Computed values

copper dialuminide [I4/mcm, tetragonal], free-standing (101) nanofilm (thickness 1.12 nm), 18 atomic layers, Al termination top and bottom, bulk-truncated d12(Al–Cu) = 0.34 Å, ordered Cl adatoms (4.3 nm⁻²) on the top face only by PBEsol on rescaled r2SCAN geometries (remark: not checked against measurements; for the clean film: partly reconstructed from the ideal cut) → [E(slab + n Cl) − E(slab) − (n/2) E(Cl2)]/n without ZPE -2.38 eV
cobalt disilicide [Fm-3m, cubic], free-standing (110) nanofilm (thickness 1.13 nm), 6 atomic layers thick, top surface covered by an ordered chlorine overlayer at 5 atoms nm⁻² by PBEsol on rescaled r2SCAN geometries (remark: not checked against measurements) → [E(slab + n Cl) − E(slab) − (n/2) E(Cl2)]/n without ZPE -1.91 eV